Calculated properties

ordered TiSi0.5Ge0.5 (space group Pmmm, #47) by LDA -> heat of formation -0.58 eV atom⁻¹
CoCu (space group P6_3/mmc, #194) by GGA-PBE -> heat of formation 0.14 eV atom⁻¹
Sr3AsBi (space group Pm-3m, #221) by r2SCAN+SOC -> heat of formation -1.07 eV atom⁻¹
La2GaAlO6 (space group R-3, #148) by GGA-PBE -> heat of formation -2.96 eV atom⁻¹
bismuth disulfide (space group C2/m, #12) by r2SCAN+D3(BJ) -> heat of formation -0.43 eV atom⁻¹
ordered Bi2S1.5Se1.5, sheet by PBE+D3 (remark: doubtful: it includes the strain energy of another functional's geometry) -> heat of formation -0.27 eV atom⁻¹
CTi3O8 (space group P3m1, #156) by RPBE (remark: doubtful: it includes the strain energy of another functional's geometry) -> heat of formation -2.32 eV atom⁻¹
CsCl-type TlI (space group Pm-3m) by r²SCAN (remark: doubtful: it includes the strain energy of another functional's geometry) -> heat of formation -0.85 eV atom⁻¹; vs experiment: TlI (Cmcm): formation enthalpy -124.2 kJ/mol (298 K)